Calculated properties

Q: What does LAK on r2SCAN geometries give for a Zn atom (bonded to 4 O; 3.83 Å from the defect) at an O vacancy holding one H (charge -1; as H on metal; the missing O was bonded to 2 Ga and 1 Zn; nearest metals Ga at 1.6 Å, Zn at 1.7 Å, Ga at 2.1 Å, Ga at 3.1 Å and Zn at 3.5 Å) in InGaZnO4 quenched into the amorphous state at 3 K ps⁻¹ (remark: such values missed their lab check; a learned potential made the glass; it may ionize in a larger cell; metals trap two of the electrons, and in HSE06 such forms are almost never as stable as charge +1)?
A: The ⁶⁷Zn quadrupole coupling constant (C_Q) is 36.8 MHz.

Task: estimate the LAK on r2SCAN geometries result for a Zn atom (bonded to 4 O at 1.91 to 2.04 Å) in amorphous In-Zn-O with In:Zn = 1:3 (no defects, quench #4) (remark: such values missed their lab check; a learned potential made the glass).
Answer: ⁶⁷Zn quadrupole coupling constant (C_Q) -15.4 MHz

Q: What does r2SCAN with semicore states give for a Zn atom (bonded to 3 O at 1.90 to 1.92 Å) in amorphous In-Zn oxide (In:Zn = 1:2) (defect-free, quenched sample 2) (remark: such values missed their lab check; a learned potential made the glass)?
A: The ⁶⁷Zn quadrupole coupling constant (C_Q) is 54.8 MHz.